Calculated properties

We ran HSE03 on tetragonal Cs$_{2}$SF$_{4}$Cl$_{2}$ (space group I4/m) and found that its calculated E$_{gap}$ is 2.92 eV.
We ran rSCAN on monoclinic Sn$_{2}$Pb$_{2}$Se$_{2}$TeS (space group Cm) (+1.6% uniaxial strain along [010], other dimensions held) and found that its calculated E$_{gap}$ is 0.46 eV.
We ran GLLB-SC on tetragonal Ga$_{2}$AlAs$_{3}$ (gallium aluminum arsenide) (space group I$\bar{4}$m2) and found that its calculated E$_{gap}$ is 1.61 eV.
When GaAl2P3 (space group Imm2) (+2% uniaxial strain along [100]) is calculated with HSE06, the calculated E$_{gap}$ is 2.16 eV.
When tetragonal Al$_{2}$InP$_{2}$As (space group I$\bar{4}$m2) is calculated with HSEsol, the calculated E$_{gap}$ is 2.09 eV.
When tetragonal CsRbCd$_{2}$P$_{2}$ (cesium rubidium cadmium phosphide) (space group P4mm) (+1.6% biaxial strain in the (001) plane) is calculated with PBEsol, the calculated E$_{gap}$ is 0.36 eV.
We ran LDA on cubic Be$_{3}$ZnSe$_{4}$ (beryllium zinc selenide) (space group P$\bar{4}$3m) and found that its calculated E$_{gap}$ is 2.49 eV.
When tetragonal SrCaSb (strontium calcium antimonide) (space group I4/mmm) is calculated with AM05 (remark: doubtful: the gap is so narrow that the bands may be crossed or inverted), the calculated E$_{gap}$ is 0.10 eV.